ordered GaP₀.₂As₀.₆Sb₀.₂ [No. 160], on the lattice of In5PAs3Sb; SevenNet-l3i5 (machine-learned potential); lowest zone-center optical phonon frequency (negative if imaginary) 37.67 cm-1
TiNbCN [No. 123]; PET-OMAD-S (machine-learned potential); lowest zone-center optical phonon frequency (negative if imaginary) 210.6 cm-1
PbSnSSe [No. 123], -1% uniaxial strain along [110]; LDA; lowest zone-center optical phonon frequency (negative if imaginary) -93.80 cm-1
K₅AgSe₃ [No. 189], +1.5% biaxial strain in the (0001) plane, other dimensions held; PBEsol; lowest zone-center optical phonon frequency (negative if imaginary) 35.01 cm-1
C15 CaPd₂; MACE-MPA-0 (machine-learned potential); lowest zone-center optical phonon frequency (negative if imaginary) 66.76 cm-1
B2 TiRu [Pm-3m], +1.2% uniaxial strain along [110]; r2SCAN; lowest zone-center optical phonon frequency (negative if imaginary) 223.3 cm-1
D022 NbAl₃, +0.75% shear strain between [110] and [001]; PET-OMat-S (machine-learned potential); lowest zone-center optical phonon frequency (negative if imaginary) 175.4 cm-1
ErAgSn [F-43m]; SevenNet-0 (machine-learned potential); lowest zone-center optical phonon frequency (negative if imaginary) 110.9 cm-1